Computed values

## orthorhombic CdGe2ZnO4 [Imm2, orthorhombic], lattice fixed to that of CdSn2ZnO4
r2SCAN+rVV10 results
average nearest-neighbor distance ⟨d_NN⟩: 2.081 Å
mean distance d_avg of the 4 nearest atoms from the Ge site: 2.073 Å

## orthorhombic Ba4BiI5 [Immm, orthorhombic], [010], [001] shear strain component = +2.25%
evGW@r2SCAN results
calculated bandgap energy: 2.78 eV

## hexagonal MnFe [P-6m2, hexagonal], P-6m2-ordered, unlike-pair fraction 64%
HISS results
net magnetic moment μ: 3.38 μB per atom

## monoclinic Ni2Ag2Cu3Al3 [Cm, monoclinic], under 12 GPa
DFT-r2SCAN results
volume: 12.8 Å^3/atom

## SrRuFeP2 [I-4m2]
PBEsol+DMFT results
largest screened d-shell local moment in the paramagnetic phase: 0.227 μ_B
largest unscreened (instantaneous) d-shell local moment: 1.720 μ_B
quasiparticle mass enhancement: 1.280

## Mn3Si4 [I4/mmm], spins ferromagnetic
MS-B86bl results
net magnetic moment μ: 0.11 μB per atom

## cubic NbPtCu4 [F-43m, cubic], under biaxial strain of +3.6% in the (001) plane
SG4 results
N(E) within ~0.2 eV of E_F: 0.606 states/eV per atom
strain energy: 31.67 meV atom⁻¹
mean in-plane stress (negative in compression): 10.76 GPa

## Sr2PdGa3 [Fmmm]
PET-MAD-S 1.6 (machine-learned potential) results
bulk modulus K: 49 GPa

## BeHgGeSe4 [I-4]
DFT-r2SCAN results
unit-cell parameter a: 5.724 Å
length of lattice vector c: 10.40 Å
ρ_calc: 5.832 g/cm³
average nearest-neighbor distance ⟨d_NN⟩: 2.334 Å

## monoclinic Pb3MgTeSSe2 [C2/m, monoclinic]
DFT-HSE06 results
calculated bandgap energy: 1.05 eV

## rhombohedral Li6UO6 [R-3m, rhombohedral], uniaxial strain ∥ [1-100]: +3%, transverse dimensions constant
DFT-PBEsol results
remark: without LO-TO splitting
highest optical phonon frequency at Γ: 694 cm^-1

## Li7Mn5O12 [P2/m]
DFT-r2SCAN results
remark: doubtful: the run may have ended in a false, metastable or unconverged electronic or spin state
N(E) within ~0.4 eV of E_F: 0.515 states/eV per atom
spin polarization P close to the Fermi level: 30.75 %
largest on-site spin moment: 3.680 μ_B

## orthorhombic FeAlSi2 [Cmcm, orthorhombic]
DFT-HSE06 results
N(E) within ~0.2 eV of E_F: 0.228 states/eV per atom

## hexagonal Mg4RhPdGe2 [P-6m2, hexagonal]
SG4 results
N(E) within ~0.2 eV of E_F: 0.185 states/eV per atom

## tetragonal Fe2CoNi [P4/mmm, tetragonal], (110) biaxial strain, ε_∥ = -4.5%, ε_⊥ = 0
DFT-PBEsol results
net magnetic moment μ: 1.86 μB per atom

## HfSnS2Te2 [P-3m1]
r2SCAN+D3(BJ) results
formation energy from the elements: -0.75 eV per atom